crystal; symmetry; system; functional; remark; highest Γ-point phonon frequency [cm-1]
YCd2AsO6; R3; -; r2SCAN meta-GGA; without LO-TO splitting; 740
ScTaP2; P4/mmm; -; SevenNet-0 (machine-learned potential); without LO-TO splitting; 327
Sr2TiSnO6; C2/m; -; GGA-PBEsol; without LO-TO splitting; 782
AgNiIn2Bi2; F222; -; r2SCAN meta-GGA; without LO-TO splitting; 139
Cu2InGaO4; P2/m; -; GGA-PBEsol; without LO-TO splitting; 678
Al5P3As2; C2; -; MACE-MPA-0 (machine-learned potential); without LO-TO splitting; 403
CdZn2SeTe2; Imm2; -; r2SCAN meta-GGA; without LO-TO splitting; 207
PdGa2; I4/mcm; -; r2SCAN meta-GGA; without LO-TO splitting; 236
NaMoCl6; R-3; +3% uniaxial strain along [0001], other dimensions held; r2SCAN meta-GGA; without LO-TO splitting; 358
SrAuAs; P63/mmc; -; DFT-LDA; "doubtful: differences from other cells or methods may come from unequal k-meshes, smearings or other settings; without LO-TO splitting"; 180
SrAg2Se2; P-3m1; -; GGA-PBEsol; without LO-TO splitting; 166
Ba3MoO6; C2/m; +1% biaxial strain in the (010) plane; GGA-PBEsol; without LO-TO splitting; 741
CuGaCl4; I-4; +2% (001) biaxial strain, out-of-plane dimension fixed; GGA-PBEsol; without LO-TO splitting; 351
Ta3Mo4; R3m; -; MACE-MPA-0 (machine-learned potential); without LO-TO splitting; 225
Ca2ThS4; Cmmm; -4.5% uniaxial strain along [001]; GGA-PBEsol; without LO-TO splitting; 286
CaIn4Sb2; R-3m; -; GGA-PBEsol; without LO-TO splitting; 167